First-principles data

compound	symmetry	method	calculated band gap [eV]
FrF5	C2/c, #15	HSE	2.36